{"formula": "cubic BAs", "sg": "F-43m", "case": "Cr interstitial, uncharged", "xc": "DFT (PBEsol)", "remark": "from a small supercell, whose images affect the defect strongly", "distance from Cr to B (the 4 nearest B) [Å]": 2.09, "stretching force constant between Cr and B (the 4 nearest B) [eV/Å²]": 3.8, "distance from Cr to As (the 6 nearest As) [Å]": 2.48, "stretching force constant between Cr and As (the 6 nearest As) [eV/Å²]": 6.2}